r2SCAN run on PdGe2 [Pa-3] finished: formation energy per atom = 0.0 eV/atom
r²SCAN+rVV10 run on silver selenide [#63] finished: formation energy per atom = -0.1 eV/atom; vs measured: Ag2Se (P212121): formation enthalpy = -38 kJ/mol, or -0.131 eV/atom (298 K)
r2SCAN run on BaSn [Pm-3m] finished: formation energy per atom = -0.6 eV/atom
r2SCAN run on CeThO4 [#141] finished: formation energy per atom = -3.9 eV/atom
PBE run on zirconium trichloride [#193] finished: formation energy per atom = -1.8 eV/atom; vs measured: ZrCl3 (phase not stated): formation enthalpy = -171 kcal/mol (298 K)
r2SCAN run on KLiZnO2 [#62] finished: formation energy per atom = -1.7 eV/atom
r2SCAN run on BaZr2P3 [#164] finished: formation energy per atom = -1.4 eV/atom
r2SCAN run on YMgPt2 [#225] finished: formation energy per atom = -1.1 eV/atom
r2SCAN run on NiRhBe2 [Fm-3m], no spin finished: formation energy per atom = -0.6 eV/atom
r²SCAN+rVV10 run on Na2SrBe2H8 [#166] finished: formation energy per atom = -0.4 eV/atom
r2SCAN run on KZnAlAs2 [#156] finished: formation energy per atom = -0.6 eV/atom
r2SCAN run on YZr3S6 [#12] finished: formation energy per atom = -2.0 eV/atom
PBEsol run on Sc2TiPt3 [#71] finished: formation energy per atom = -1.1 eV/atom
r2SCAN run on MoGe2 [Pnma] finished: formation energy per atom = -0.1 eV/atom
r2SCAN run on MgHgCd [Pnma] finished: formation energy per atom = -0.1 eV/atom
r²SCAN+rVV10 run on HgZnSiTe4 [I-4] finished: formation energy per atom = -0.2 eV/atom